compound; space group; method; result
Tl2NdTbSe4; P2/m; r2SCAN+rVV10; E_f -1.59 eV atom⁻¹
LaNiI; P-3m1, trigonal; r2SCAN+rVV10; "hole effective mass mh* in the (001) plane 1.0 mₑ; hole effective mass along the c axis 7.8 mₑ"
Ba2InGaO5; Imma, orthorhombic; r²SCAN; "G 53.8 GPa; Young's modulus of elasticity 139 GPa; lateral contraction ratio ν 0.29; density 6.33 g/cc; bulk modulus 110 GPa; universal anisotropy index A^U 0.15"
RuSiON5H12F7; Pc, monoclinic; r2SCAN+rVV10; conduction-band effective mass at 8° from the a axis 16 mₑ
Rb2CdSiTe4; I-42m, tetragonal; r2SCAN+rVV10; "energy above the hull (EAH) 0.0 meV/atom; cohesive energy 2.98 eV atom⁻¹; density 4.94 g/cc; ΔHf (incl. SOC) -0.748 eV atom⁻¹"
SmCoC2; Amm2, orthorhombic; r²SCAN; DOS(EF) 0.33 per eV per atom
Zn(NH3)2(NH2)Br; P21/c; r2SCAN+rVV10; "hole eff. mass (b direction) 5.0 mₑ; hole effective mass along the c axis 7.9 mₑ"
Hf2Rh3Ir3; Pmmm, orthorhombic; r²SCAN; average volume per atom 15.2 Å³ per atom